Computed values

Q: What does CCSD(T)//ωB97X-D3(BJ) give for the IrH2Cl⁻ + Cl dissociation channel of electron attachment to an isolated IrH2Cl2 molecule (remark: not checked against measurements)?
A: The 0 K thermochemical threshold energy is 0.80 eV.

Q: What does HSE06 ΔSCF on r2SCAN+rVV10 geometries give for an O atom (in OH; bonded to H, and to Si of the surface; donating an H bond to N) of reacted N2O (split into N2 (with no bond to the surface) and OH (with H from the slab, on Si)) on 4H-SiC(0001) with a full monolayer of hydrogen atop the surface silicon atoms (1.02 nm⁻² coverage) (remark: other products may be lower)?
A: The O 1s core-level binding energy (CLBE, from the surface's pre-adsorption vacuum level, aligned to one measured peak) is 537.10 eV.

Q: What does LAK on r2SCAN geometries give for an In atom (neighbours O at 2.05, 2.12, 2.13 and 2.42 Å; nearest metal Zn at 2.83 Å; 2.08 Å from the defect) with the most spin in its sphere at an O vacancy (charge +1; the missing O was bonded to 1 In, 1 Ga and 1 Zn; nearest metals Zn at 1.9 Å, In at 2.1 Å, Ga at 2.1 Å, Ga at 3.1 Å and Zn at 3.7 Å) in a-InGaZnO4 at a low density of 4.75 g/cm³ (remark: not checked against measurements; a learned potential made the glass; the isotropic part lacks core polarization; this form is never the stable one in HSE06)?
A: The isotropic ¹¹⁵In HFCC is 4744 MHz, the ¹¹⁵In hyperfine interaction along the principal axis of weakest coupling is 4642 MHz, the A_mid(¹¹⁵In) (hyperfine principal value of intermediate magnitude) is 4649 MHz and the principal hyperfine parameter Aii of ¹¹⁵In (largest in magnitude) is 4940 MHz.

Q: What does r2SCAN with half a core hole give for an O atom (neighbours Zn at 1.95 Å (which has 3 O), Zn at 1.98 Å (4 O), In at 2.09 Å (5 O), In at 2.13 Å (6 O); 2.78 Å from the defect) at an O vacancy (charge 0; the missing O was bonded to 2 In and 2 Zn; nearest metals Zn at 1.6 Å, In at 2.0 Å, Zn at 2.2 Å, In at 2.6 Å and Zn at 2.7 Å) in a-InZnO (In:Zn = 1:3) (remark: such values missed their lab check; a learned potential made the glass; it may ionize in a larger cell)?
A: The change in oxygen K-edge X-ray absorption onset energy from that of the same atom without the defect is -0.77 eV and the O K-edge absorption centroid shift relative to the same atom without the defect is -0.15 eV.